Sn4Cd3BaP8 (space group No. 81)
functional: r²SCAN
r2SCAN E_g per unit mean electron effective mass: 6.1 eV/mₑ